Computed values

| compound | case | method | result |
|---|---|---|---|
| gaseous ReO3(NH2) | name: amidotrioxorhenium | ωB97M-V without VV10//ωB97X-D3(BJ) | total dipole moment 4.13 D |
| gaseous V(OH)2 | name: dihydroxovanadium | ωB97M-V without VV10//ωB97X-D3(BJ) | total dipole moment 0.04 D |
| gaseous ScCl2(OH) | - | PBE0-D3(BJ) | total dipole moment 3.02 D; HOMO eigenvalue -8.86 eV; calculated E_LUMO − E_HOMO 6.26 eV; ZPE 38.8 kJ/mol; absolute entropy at 298 K (standard state) 343 J/(mol K); ω of the strongest IR band (harmonic) 4002 cm⁻¹ |
| gaseous GaF3(CO) | name: carbonyltrifluorogallium | ωB97M-V without VV10//ωB97X-D3(BJ) | total dipole moment 3.28 D |
| gaseous AlCl3(AsH3) | name: (arsine)trichloroaluminium | ωB97M-V without VV10//ωB97X-D3(BJ) | total dipole moment 5.25 D |
| an isolated pair of neutral H and Mo atoms | lowest electronic state found, positive if the Mo end is positive | scalar-relativistic r2SCAN | dipole moment μ at an interatomic distance of 1.2 Å 1.33 D; dipole moment μ at an interatomic distance of 1.3 Å 1.52 D; dipole moment μ at an interatomic distance of 1.4 Å 1.71 D |
| gaseous SeMe(nPr) | - | PBE0-D3(BJ) | total dipole moment 1.57 D; HOMO eigenvalue -5.98 eV; calculated E_LUMO − E_HOMO 5.75 eV; ZPE 345.8 kJ/mol; absolute entropy at 298 K (standard state) 367 J/(mol K); ω of the strongest IR band (harmonic) 3119 cm⁻¹ |
| gaseous InH2Et | name: ethyldihydridoindium | ωB97M-V without VV10//ωB97X-D3(BJ) | total dipole moment 0.78 D |